Simulation summary

isolated neutral Li–I atom pair, lowest electronic state found, relative to the separate atoms
functional: scalar-relativistic ωB97M-V
remark: not checked against measurements
interaction energy (0.8 Å apart): 88.38 eV
interaction energy (0.9 Å apart): 57.56 eV
interaction energy (1 Å apart): 38.81 eV
interaction energy (1.1 Å apart): 26.72 eV
interaction energy (1.2 Å apart): 18.34 eV
interaction energy (1.3 Å apart): 12.18 eV